DFT results

At the AM05 level, ordered Mg0.5Zn0.5Se0.25Te0.75 (Cm, #8) shows a mean atomic volume of 30.0 Å3/atom.